DFT results

scandium zirconium boride (Sc2ZrB6) in P6/mmm by r²SCAN -> EFG V_zz (Sc) 1.26 ×10²¹ V/m², asymmetry parameter η of the Sc EFG tensor 0.00, abs(C_Q) for Sc 6.68 MHz, highest ν_NQR(Sc) 1.43 MHz, EFG V_zz (Zr) 3.64 ×10²¹ V/m², asymmetry parameter η of the Zr EFG tensor 0.00
cesium barium molybdenum fluoride (CsBaMoF6) in Imma by r2SCAN+U -> conduction-band effective mass 1.20 m_e
intermetallic RhIr2Zn5 in I4/mmm by r²SCAN -> ε″ (interband, 3 eV) 10, ε″ (interband, 5 eV) 10
Ag4Au5Al in P4/mmm by r²SCAN -> Fermi-level density of states 0.24 per eV per atom
MnPdAu2 in I-4m2 by r²SCAN -> mean atomic volume 16 Å³ per atom
Pb2GeS4 in P21/c by r2SCAN+rVV10 -> hole effective mass at 3° from [10−1] 0.58 m_e, b-axis hole mass m_h,b 1.0 m_e, hole effective mass at 22° from [101] 2.8 m_e
C1 Fe2 Ge2 Sr2 in C2/m by r²SCAN -> bare plasma frequency ω_pl 1.99 eV, rms band velocity at the Fermi level 2.37 ×10⁵ m/s, ρλ 32.8 ×10⁻¹⁶ Ω m², ω_p,min 1.41 eV, largest intraband plasma frequency 2.64 eV, ρλ product along the best axis 19.7 ×10⁻¹⁶ Ω m²
K2BaSrBr6 in P21/c by r2SCAN+rVV10 -> distance between the nearest strontium and bromine atoms 3.00 Å, distance between the nearest barium and bromine atoms 3.17 Å, distance between the nearest potassium and bromine atoms 3.27 Å
Cs4 F19 H2 Hf3 Na1 in P2_1/m by HSE -> calculated minimum direct band gap 9.17 eV, calculated band gap in the presence of spin-orbit coupling 9.16 eV, calculated lowest direct bandgap including spin-orbit interaction 9.16 eV
calcium gold germanide (Ca4Au5Ge3) in Cm by r²SCAN -> ΔE_f -0.8 eV per atom
intermetallic Ag2Au4Zn3 in C2/m by r²SCAN -> Re(ε) at 633 nm -17, dielectric loss factor ε″ at 633 nm wavelength 8.0
Ag1 O24 P6 Sn4 in P-1 by HSE -> max abs(m) in Ag atomic spheres 0.51 μ_B, max abs(m) in O atomic spheres 0.11 μ_B
spinel CuCr2Se4 by r²SCAN (remark: metallic, and in good metals electrons carry most of the heat) -> electronic contribution to the thermal conductivity (WF law, PBEsol, 300 K) 10 W m⁻¹ K⁻¹, Pugh ratio (K/G) 2.58, longitudinal wave velocity 4.60 km s⁻¹, shear wave velocity 2.33 km s⁻¹, average elastic wave velocity v_m 2.61 km s⁻¹, Θ_D 286 K, minimum phonon thermal conductivity 0.70 W m⁻¹ K⁻¹
C10H5IO3 in P-1 by r2SCAN+rVV10 -> elastic stiffness C44 2.8 GPa, elastic stiffness C55 9.9 GPa, elastic stiffness C66 4.7 GPa, elastic stiffness C14 1.3 GPa, elastic stiffness C15 0.3 GPa, elastic stiffness C16 -2.4 GPa
ordered Zr0.5Ti0.5W2 in F-43m by r²SCAN -> volume-specific absorption cross-section σ_abs/V of a small sphere in H₂O (400–700 nm) 9.9 μm²/μm³, volume-specific absorption cross-section σ_abs/V of a small sphere in H₂O (700–1350 nm) 3.1 μm²/μm³
Ba2PdAuAl4 in Amm2 by r²SCAN -> EFG V_zz (Pd) 5.81 ×10²¹ V/m², asymmetry parameter η of the Pd EFG tensor 0.27, abs(C_Q) for Pd 92.7 MHz, highest ν_NQR(Pd) 27.4 MHz